| Crystal | Symmetry | System | Functional | Remark | Result | experimental value |
|---|---|---|---|---|---|---|
| ferroelectric orthorhombic hafnium oxide | - | tungsten at the hafnium position, spin-polarized, total moment 0 μB at charge state -4 and 1 μB at charge state -5 | HSE06 | one charge is never the lowest (negative U); an unsure charge correction; the host itself traps this carrier about as well | transition level above valence band (-4/-5) 5.86 eV; transition level below conduction band (-4/-5) 0.23 eV | - |
| wurtzite AlN | P63mc | Y on Al's site next to a vacancy of N, in its lowest form at each charge | HSE06 | not checked against measurements | transition level above valence band (+1/0) 3.76 eV; pressure coefficient of the transition level's height above the valence band (+1/0) 3 meV/GPa; pressure coefficient of the transition level's depth below the conduction band (+1/0) 40 meV/GPa | - |
| rhombohedral barium titanate | - | nitrogen at the oxygen position | r2SCAN with HSE06 band edges | a charge may not be stable; the host's gap is unsure; this method missed its lab check | transition level above valence band (+1/0) 1.54 eV; transition level below conduction band (+1/0) 2.41 eV; transition level above valence band (0/-1) 1.67 eV; transition level below conduction band (0/-1) 2.29 eV | - |
| 4H-silicon carbide | - | complex of a silicon-on-carbon antisite and germanium at the silicon position, hk configuration, Si(h) and C(k) sites, total magnetic moment 1 μ_B for q = +1 and 0 μ_B for q = 0 | r²SCAN | the same atoms are lower as another defect; this method missed its lab check | transition level above valence band (+1/0) 0.06 eV; transition level below conduction band (+1/0) 2.55 eV | - |
| rutile germanium dioxide | P4_2/mnm, tetragonal | tantalum at the germanium position, spin-polarized, total moment 0 μB at charge state +1 and 1 μB at charge state 0 | r²SCAN | one charge would lose its carrier to a band; this method missed its lab check | transition level above valence band (+1/0) 2.79 eV; transition level below conduction band (+1/0) -0.29 eV | - |
| rock-salt magnesium oxide | - | complex of a vacancy on the oxygen sublattice and gallium at the magnesium position, most favourable atomic arrangement for each defect charge | HSE06 | not checked against measurements | transition level above valence band (+1/0) 5.53 eV; pressure coefficient of the transition level's height above the valence band (+1/0) 37 meV/GPa; pressure coefficient of the transition level's depth below the conduction band (+1/0) 28 meV/GPa | - |
| YAl3N4 | Cm | Au on Al's site, an ordered alloy, on the 2a site with 4 N neighbours at a mean 1.96 Å | HSE06 | spin-orbit coupling matters here, and is left out; less sure for a partly filled d or f shell; a charge may not be stable; the carriers may be the host's own; the host's gap may be too narrow | transition level above valence band (+4/+3) 0.28 eV; transition level below conduction band (+4/+3) 3.45 eV | - |
| Pb2ZrTiO6 | R3m | vanadium (V, which isn't a vacancy) on Pb's site, on the 3a site with 9 O neighbours at a mean 2.77 Å | HSE06 | less sure for a partly filled d or f shell; the carriers may be the host's own; a charge may not be stable; the host's gap is unsure; this method missed its lab check | transition level above valence band (0/-1) 3.14 eV; transition level below conduction band (0/-1) 0.78 eV; transition level above valence band (-1/-3) 3.36 eV; transition level below conduction band (-1/-3) 0.56 eV | - |
| tetragonal ordered Ga0.5Al0.5Sb | P-4m2, tetragonal | molybdenum at the gallium position, ordered alloy | r2SCAN+rVV10 with HSE06 band edges | spin-orbit coupling matters here, and is left out; less sure for a partly filled d or f shell | transition level above valence band (+1/0) 0.65 eV; transition level below conduction band (+1/0) 0.45 eV | - |
| rhombohedral yttrium oxyfluoride | R-3m, rhombohedral | iridium at the yttrium position | r2SCAN with HSE06 band edges | spin-orbit coupling matters here, and is left out; less sure for a partly filled d or f shell; the host's gap may be too narrow | transition level above valence band (0/-1) 3.12 eV; transition level below conduction band (0/-1) 3.52 eV; transition level above valence band (-1/-2) 3.83 eV; transition level below conduction band (-1/-2) 2.81 eV | - |
| rutile (titanium dioxide) | - | calcium at the titanium position | HSE06 | the host's gap is unsure | transition level above valence band (0/-2) 0.76 eV; transition level below conduction band (0/-2) 2.66 eV | - |
| monoclinic ordered Ga0.125Al0.875N | Cm, monoclinic | rhenium at the aluminum position, ordered alloy, Wyckoff position 4b, coordinated by 4 N at an average distance of 1.89 Å | DD-RSH-CAM | spin-orbit coupling matters here, and is left out; less sure for a partly filled d or f shell; a charge may not be stable | transition level above valence band (-1/-2) 5.93 eV; transition level below conduction band (-1/-2) 0.06 eV | - |
| rhombohedral lanthanum aluminate | R-3c, rhombohedral | vacancy on the aluminum sublattice, spin-polarized, total moment 1 μB at charge state -2 and 0 μB at charge state -3 | HISS | one charge is never the lowest (negative U); this method missed its lab check | transition level above valence band (-2/-3) 1.30 eV; transition level below conduction band (-2/-3) 4.86 eV | - |
| tetragonal rutile tin dioxide | - | zinc at the tin position, spin-polarized, total moment 1 μB at charge state -1 and 0 μB at charge state -2 | HISS | this method missed its lab check | transition level above valence band (-1/-2) 1.93 eV; transition level below conduction band (-1/-2) 2.12 eV | - |
| diamond cubic silicon | Fd-3m, cubic | substitutional nickel dopant | DD-RSH-CAM | less sure for a partly filled d or f shell; a charge may not be stable; this method missed its lab check | transition level above valence band (+1/0) 0.37 eV; transition level below conduction band (+1/0) 0.72 eV | Si (Fd-3m): defect level above the valence band = 0.16 eV (for Ni, donor, (+/0), substitutional, activation enthalpy, DLTS), defect level above the valence band = 0.14 eV (single crystal, for Ni, donor) |
| cubic ordered In0.25Al0.75P | P-43m, cubic | platinum interstitial defect, ordered alloy | G0W0@r2SCAN + r2SCAN relaxation energies | a lower state may be missing; spin-orbit coupling matters here, and is left out; less sure for a partly filled d or f shell; the host's gap may be too narrow; not converged with the cell's size; not checked against measurements | transition level above valence band (+1/0) 0.73 eV | - |
| monoclinic Al7BN8 | Cm, monoclinic | silicon at the nitrogen position, ordered alloy, 2a site coordinated by 1 B and 3 Al at an average distance of 1.83 Å | r2SCAN with HSE06 band edges | the host's gap may be too narrow; this method missed its lab check | transition level above valence band (0/-1) 3.25 eV; transition level below conduction band (0/-1) 1.84 eV | - |
| YAG (Y3Al5O12) | Ia-3d | interstitial Cr | r2SCAN with HSE06 band edges | a lower state may be missing; less sure for a partly filled d or f shell; a charge may not be stable; an unsure finite-size correction; the carriers may be the host's own; the host's gap may be too narrow | transition level above valence band (+5/+4) 0.22 eV; transition level below conduction band (+5/+4) 6.03 eV | - |
| α-quartz silica | P3_221, trigonal | complex of a vacancy on the oxygen sublattice and germanium at the silicon position, spin-polarized, total moment 0 μB at charge state +2 and 1 μB at charge state +1 | r²SCAN | one charge is never the lowest (negative U); an unsure charge correction; this method missed its lab check | transition level above valence band (+2/+1) 1.31 eV; transition level below conduction band (+2/+1) 5.29 eV | - |
| beta-silicon nitride | P6_3/m, hexagonal | technetium at the silicon position, overall spin moment 0 μB when the defect charge is -3, 1 μB when it is -4, metastable arrangement when it is -4 | r²SCAN | one charge is never the lowest (negative U); an unsure charge correction; one charge would lose its carrier to a band; this method missed its lab check | transition level above valence band (-3/-4) 5.11 eV; transition level below conduction band (-3/-4) -0.12 eV | - |
| wurtzite gallium nitride | P6_3mc, hexagonal | complex of a vacancy on the gallium sublattice and calcium at the gallium position, spin-polarized, total moment 1 μB at charge state +1 and 0 μB at charge state 0 | DD-r2SCAN | the same atoms are lower as another defect | transition level above valence band (+1/0) 1.22 eV; transition level below conduction band (+1/0) 2.47 eV | - |
| an extra Sr atom in amorphous Si2N2O | - | mean over cells' lowest sites | r2SCAN+rVV10 on r2SCAN geometries | not checked against measurements; a learned potential made the glass; the guest binds to a flaw of the glass in some cells | transition level above valence band (+2/0) 1.70 eV | - |
| 2H-molybdenum disulfide | P6_3/mmc, hexagonal | gadolinium at the molybdenum position | DD-RSH-CAM + a hydrogenic model with r2SCAN's band mass | not converged with the cell's size; this method missed its lab check; 4f levels left out | transition level above valence band (0/-1) 0.09 eV; transition level below conduction band (0/-1) 1.29 eV | - |
| Zr dissolved interstitially in a-SiCN:H with 39% H | - | ground-state site in each structural model, averaged over models | r2SCAN+rVV10 on r2SCAN geometries | not checked against measurements; the glass is a bond-switching model | transition level above valence band (+2/+1) 0.78 eV; transition level above valence band (+1/0) 1.23 eV | - |
| monoclinic gallium oxide | - | sulfur at the oxygen position, O site in a shell of 3 Ga, mean radius 1.91 Å, charge states +3 and +2 with net moments of 1 μB and 0 μB respectively | HSE06 | one charge is never the lowest (negative U) | transition level above valence band (+3/+2) 0.55 eV; transition level below conduction band (+3/+2) 3.66 eV | - |
| an extra Ga atom in amorphous SiOₓ with x = 1.75 | - | mean over cells' lowest sites | r2SCAN+rVV10 on r2SCAN geometries | not checked against measurements; the glass is a bond-switching model; a charge between them is left out, as it didn't stay on the guest; inside a band | transition level above valence band (+3/+1) -0.13 eV | - |
| cubic BN (boron nitride) | F-43m, cubic | rhodium at the boron position | r2SCAN with HSE06 band edges | less sure for a partly filled d or f shell; the host's gap may be too narrow | transition level above valence band (+1/0) 2.62 eV; transition level below conduction band (+1/0) 3.17 eV; transition level above valence band (0/-1) 3.59 eV; transition level below conduction band (0/-1) 2.20 eV | - |
| zircon (ZrSiO4) | - | potassium at the silicon position | G0W0@r2SCAN + r2SCAN relaxation energies | the host's gap may be too narrow; the carriers probably lie mostly on the host's atoms; not converged with the cell's size; not checked against measurements | transition level above valence band (+2/+1) 1.69 eV; transition level above valence band (+1/0) 2.85 eV; transition level above valence band (0/-1) 2.49 eV | - |
| extra Tl atom in fluorosilicate glass (SiOF) with 7% F | - | ground-state site in each structural model, averaged over models | PBEsol on r2SCAN geometries | not checked against measurements; the glass is a bond-switching model | transition level above valence band (+1/0) 5.06 eV | - |
| cubic BAs | F-43m | vanadium (V, which isn't a vacancy) on B's site | DD-RSH-CAM | less sure for a partly filled d or f shell; this method missed its lab check | transition level above valence band (+1/0) 0.30 eV; transition level below conduction band (+1/0) 1.50 eV; transition level above valence band (0/-1) 0.91 eV; transition level below conduction band (0/-1) 0.88 eV | - |
| zinc-blende GaP | F-43m | vacancy of Ga, net spin 3 μB at charge 0 and 2 μB at charge -1 | DD-r2SCAN | the spin is unsure | transition level above valence band (0/-1) 0.57 eV; transition level below conduction band (0/-1) 1.78 eV | - |
| B3 aluminum arsenide | - | vacancy on the aluminum sublattice, spin-polarized, total moment 3 μB at charge state 0 and 2 μB at charge state -1 | HISS | the spin is unsure; this method missed its lab check | transition level above valence band (0/-1) 0.94 eV; transition level below conduction band (0/-1) 1.43 eV | - |